Simulation summary

Sc3Mg7N2 (P-3m1) / r2SCAN meta-GGA / volume per atom 19.1 Å^3/atom